DFT results

## GaN (P63mc) with Ti on 2.78% of the Ga sites (1.2×10²¹ cm⁻³), periodic array of neutral dopants, at the undoped r2SCAN lattice, site symmetry m, no spin-orbit coupling
TASK on r²SCAN geometries results
remark: not checked against measurements; another form is close in energy, and other methods may prefer it; dopant states pin the Fermi level, so the carrier count is an estimate
mean energy of the second-lowest majority-spin Ti d level in the conduction band relative to the VBM: 4.03 eV
bottom of the second-lowest majority-spin titanium d level in the conduction band above the valence band edge: 3.98 eV
maximum energy of the second-lowest majority-spin Ti d level within the conduction band above the VBM: 4.07 eV
occupation of the second-lowest majority-spin Ti d level in the CB: 0.0 %
Ti-projected weight of the second-lowest majority-spin Ti d level within the conduction band: 84 %

## Zn2SnO4 (P4122) with Ti replacing 12.5% of the Zn atoms, i.e. 3.1×10²¹ Ti atoms per cm³, ordered array of neutral impurities, 6 nearest-neighbor O, pure host's r2SCAN lattice, spin-orbit coupling neglected
LAK on r²SCAN geometries results
remark: not checked against measurements; dopant states pin the Fermi level, so the carrier count is an estimate; the valence band edge is ill-defined
mean energy of the second-lowest majority-spin Ti d level in the conduction band relative to the VBM: 4.06 eV
bottom of the second-lowest majority-spin titanium d level in the conduction band above the valence band edge: 3.93 eV
maximum energy of the second-lowest majority-spin Ti d level within the conduction band above the VBM: 4.13 eV
occupation of the second-lowest majority-spin Ti d level in the CB: 15 %
Ti-projected weight of the second-lowest majority-spin Ti d level within the conduction band: 81 %